Simulation summary

compound  symmetry  system  method  remark  result
trigonal InGa₂AsSb₂  P3m1, trigonal  -  LDA  -  electronic density of states near the Fermi level (within about 0.4 eV) 0.091 states/eV per atom
monoclinic HfTi₃Si₄  Pm, monoclinic  scandium incorporated on the hafnium sublattice (Sc_{Hf}), substitution level 1/4  AM05  -  electronic density of states near the Fermi level (within about 0.4 eV) 0.395 states/eV per atom
pyrite-type nickel disulfide  Pa3̄, cubic  -  GGA-PBE  -  electronic density of states near the Fermi level (within about 0.4 eV) 0.714 states/eV per atom
rhombohedral TaNbC₂  R3̄m, rhombohedral  neutral hydrogen in an interstitial position (Hᵢ), 28 atoms per supercell  GGA-PBEsol  -  electronic density of states near the Fermi level (within about 0.4 eV) 0.313 states/eV per atom
monoclinic Hf₃Ti₃C₂N₄  Cm, monoclinic  zirconium incorporated on the titanium sublattice (Zr_{Ti}) (next to 1 C and 5 N), substitution level 1/9  GGA-PBEsol  -  electronic density of states near the Fermi level (within about 0.4 eV) 0.296 states/eV per atom
rhombohedral CoCuSi₄  R3̄m, rhombohedral  neutral native cobalt interstitial (Coᵢ), 24 atoms per supercell  LDA  -  electronic density of states near the Fermi level (within about 0.4 eV) 0.282 states/eV per atom
orthorhombic Hf₃Zr  Pmm2, orthorhombic  -  GGA-PBEsol  -  electronic density of states near the Fermi level (within about 0.4 eV) 0.938 states/eV per atom
B1 hafnium carbide  -  -  optB88-vdW  -  electronic density of states near the Fermi level (within about 0.4 eV) 0.140 states/eV per atom
Nb₄TeS₃Se₄  -  2D form  GGA-PBE  -  electronic density of states near the Fermi level (within about 0.4 eV) 0.511 states/eV per atom
rhombohedral TaSiC₂  R3m, rhombohedral  neutral antisite silicon on the tantalum sublattice (Si_{Ta}), 28 atoms per supercell  AM05  doubtful: the average over energy may be far from the value at the Fermi level itself, and can even change the other way  electronic density of states near the Fermi level (within about 0.4 eV) 0.328 states/eV per atom
C14 W₂Ni₃Si  -  niobium incorporated on the tungsten sublattice (Nb_{W}), Nb doping level: 25%  LDA  -  electronic density of states near the Fermi level (within about 0.4 eV) 1.061 states/eV per atom
Ni4GeSi3  R3  Fe substituting for Ni (next to 1 Ge, 6 Ni and 6 Si), 25% Fe  LDA  -  electronic density of states near the Fermi level (within about 0.4 eV) 0.366 states/eV per atom
NbWTe4  P-6m2  neutral O interstitial, 24-atom cell  rev-vdW-DF2  -  electronic density of states near the Fermi level (within about 0.4 eV) 0.230 states/eV per atom
Hf2Pt5NiSi8  Pm  -  revTPSS  -  electronic density of states near the Fermi level (within about 0.4 eV) 0.485 states/eV per atom
titanium nitride  -  -  vdW-DF-cx  -  electronic density of states near the Fermi level (within about 0.4 eV) 0.416 states/eV per atom
perovskite potassium bismuthate  -  -  GGA-PBEsol  doubtful  electronic density of states near the Fermi level (within about 0.4 eV) 0.262 states/eV per atom
hexagonal LaNbInC  P6₃mc, hexagonal  aluminum incorporated on the indium sublattice (Al_{In}), Al doping level: 25%  rVV10  -  electronic density of states near the Fermi level (within about 0.4 eV) 0.659 states/eV per atom
hcp indium  -  substitutional aluminum impurity (Al_{In}), substitution level 1/36  r²SCAN  -  electronic density of states near the Fermi level (within about 0.4 eV) 0.463 states/eV per atom
δ-WN  P-6m2  -  GGA-PBEsol  -  electronic density of states near the Fermi level (within about 0.4 eV) 0.505 states/eV per atom
Hf2W3Ti3Si8  Pmm2  -  WC  -  electronic density of states near the Fermi level (within about 0.4 eV) 0.533 states/eV per atom
monoclinic Ba₄FeNiO₈  Pc, monoclinic  neutral oxygen vacancy (V_{O}) (site 8 of 8), 28 atoms per supercell  r²SCAN+rVV10  -  electronic density of states near the Fermi level (within about 0.4 eV) 0.185 states/eV per atom; spin polarisation in the vicinity of the Fermi level -17.97 %; net spin magnetisation per cell 13.85 μB; highest spin magnetic moment among all atomic sites 2.833 μB
trigonal Mo₃ReS₇Te  P3m1, trigonal  neutral sulfur vacancy (V_{S}) (site 6 of 7), 36 atoms per supercell  r²SCAN+rVV10  -  electronic density of states near the Fermi level (within about 0.4 eV) 0.243 states/eV per atom
hexagonal NbWS₂Te₂  P6̄m2, hexagonal  gallium incorporated on the tungsten sublattice (Ga_{W}), substitution level 1/4  rev-vdW-DF2  -  electronic density of states near the Fermi level (within about 0.4 eV) 0.469 states/eV per atom
tetragonal ditantalum silicide  I4/mcm, tetragonal  neutral tantalum vacancy (V_{Ta}), 24 atoms per supercell  r²SCAN  -  electronic density of states near the Fermi level (within about 0.4 eV) 0.528 states/eV per atom